hydroxylated α-Al₂O₃(0001) surface with 15.3 bridging OH groups per nm², ordered monolayer of the aminosilane C6H17NSi (O-H* + R-SiMe2(NMe2) → O-SiMe2R* + HNMe2, R = ethyl), 2.56 × 10¹⁴ molecules/cm², 2 per cell by rev-vdW-DF2 (remark: not checked against measurements) → reaction energy per molecule relative to the uncoated surface and gas-phase molecules (negative = favorable) -0.58 eV, reaction energy per unit area relative to the uncoated surface and gas-phase molecules (negative = favorable) -1.5 eV/nm²
clean copper (100) surface, ordered monolayer of the phosphonic acid C8H19O3P (R-PO(OH)2 → RPO3* + H2, R = octyl), 3.94 × 10¹⁴ molecules/cm², 1 per cell by BEEF-vdW on rev-vdW-DF2 geometries (remark: not checked against measurements) → reaction energy per molecule relative to the uncoated surface and gas-phase molecules (negative = favorable) -1.39 eV, surface work function prior to functionalisation 4.73 eV
clean Cu₂O(111) surface, ordered monolayer of the carboxylic acid C12H24O2 (R-COOH → RCOO* + H*, R = undecyl, H* on a surface anion), 4.84 × 10¹⁴ molecules/cm², 3 per cell by rev-vdW-DF2 (remark: not checked against measurements; a non-stoichiometric surface may be more stable; not every molecule is bonded to the surface; protons moved, so the layer isn't quite the equation's product; includes a rearrangement of the surface) → reaction energy per molecule relative to the uncoated surface and gas-phase molecules (negative = favorable) -2.10 eV, reaction energy per unit area relative to the uncoated surface and gas-phase molecules (negative = favorable) -10.2 eV/nm²
bare TiN(100), ordered monolayer of the alkyne C6H10 (R-C≡CH → RCC* + ½ H2, R = butyl), 4.48 molecules per nm², 2 per cell by r2SCAN+rVV10 on rev-vdW-DF2 geometries (remark: not checked against measurements) → reaction energy per molecule relative to the uncoated surface and gas-phase molecules (negative = favorable) -0.76 eV, surface work function prior to functionalisation 2.79 eV
clean tungsten (110) surface, ordered monolayer of the phosphonic acid C10H6F17O3P (R-PO(OH)2 → RPO3* + H2, R = 1H,1H,2H,2H-perfluorodecyl), 2.83 × 10¹⁴ molecules/cm², 1 per cell by BEEF-vdW on rev-vdW-DF2 geometries (remark: not checked against measurements) → reaction energy per molecule relative to the uncoated surface and gas-phase molecules (negative = favorable) -3.76 eV, surface work function prior to functionalisation 5.07 eV
clean gold (111) surface, ordered monolayer of the phosphonic acid C10H6F17O3P (R-PO(OH)2 → RPO3H* + ½ H2, R = 1H,1H,2H,2H-perfluorodecyl), 3.43 × 10¹⁴ molecules/cm², 1 per cell by BEEF-vdW on rev-vdW-DF2 geometries (remark: not checked against measurements; without the herringbone reconstruction) → reaction energy per molecule relative to the uncoated surface and gas-phase molecules (negative = favorable) -0.83 eV, surface work function prior to functionalisation 5.35 eV
bare monoclinic HfO2(-111), ordered monolayer of the carboxylic acid C13H26O2 (R-COOH → RCOO* + H*, R = dodecyl, H* on a surface anion), 4.58 molecules per nm², 2 per cell by rev-vdW-DF2 (remark: not checked against measurements) → reaction energy per molecule relative to the uncoated surface and gas-phase molecules (negative = favorable) -2.96 eV, reaction energy per unit area relative to the uncoated surface and gas-phase molecules (negative = favorable) -13.6 eV/nm²
bare Rh(111), ordered monolayer of the phosphonic acid C12H27O3P (R-PO(OH)2 → RPO3H* + ½ H2, R = dodecyl), 4.02 molecules per nm², 1 per cell by rev-vdW-DF2 (remark: not checked against measurements) → reaction energy per molecule relative to the uncoated surface and gas-phase molecules (negative = favorable) -2.40 eV, reaction energy per unit area relative to the uncoated surface and gas-phase molecules (negative = favorable) -9.6 eV/nm², surface work function prior to functionalisation 5.46 eV
bare Ru(0001), ordered monolayer of the phosphonic acid C6H7O3P (R-PO(OH)2 → RPO3* + H2, R = phenyl), 4.54 molecules per nm², 2 per cell by optB88-vdW on rev-vdW-DF2 geometries (remark: not checked against measurements) → reaction energy per molecule relative to the uncoated surface and gas-phase molecules (negative = favorable) -2.48 eV
clean monoclinic WO₃(001), ordered monolayer of the carboxylic acid C13H10O2 (R-COOH → RCOO* + H*, R = biphenyl-4-yl, H* on a surface anion), 3.69 × 10¹⁴ molecules/cm², 2 per cell by rev-vdW-DF2 (remark: not checked against measurements; protons moved, so the layer isn't quite the equation's product) → reaction energy per molecule relative to the uncoated surface and gas-phase molecules (negative = favorable) -1.88 eV, reaction energy per unit area relative to the uncoated surface and gas-phase molecules (negative = favorable) -6.9 eV/nm²
clean molybdenum (110) surface, ordered monolayer of the thiol C2H6S (R-SH → RS* + ½ H2, R = ethyl), 4.09 × 10¹⁴ molecules/cm², 2 per cell by optB88-vdW on rev-vdW-DF2 geometries (remark: not checked against measurements) → reaction energy per molecule relative to the uncoated surface and gas-phase molecules (negative = favorable) -2.57 eV
β-phase Si₃N₄(0001) (areal densities: OH 6.0 nm⁻², NH 6.0 nm⁻²), ordered monolayer of the silanetriol C11H26O4Si (O-H* + R-Si(OH)3 → O-Si(OH)2R* + H2O, R = 11-hydroxyundecyl), 4 × 10¹⁴ molecules/cm², 2 per cell by rev-vdW-DF2 (remark: not checked against measurements; the silanes aren't cross-linked) → reaction energy per molecule relative to the uncoated surface and gas-phase molecules (negative = favorable) -1.21 eV, reaction energy per unit area relative to the uncoated surface and gas-phase molecules (negative = favorable) -4.9 eV/nm²
bare rutile TiO2(110), ordered monolayer of the thiol C12H26S (R-SH → RS* + H*, R = dodecyl, H* on a surface anion), 2.61 × 10¹⁴ molecules/cm², 1 per cell by optB88-vdW on rev-vdW-DF2 geometries (remark: not checked against measurements; sensitive to the slab's thickness) → reaction energy per molecule relative to the uncoated surface and gas-phase molecules (negative = favorable) -2.25 eV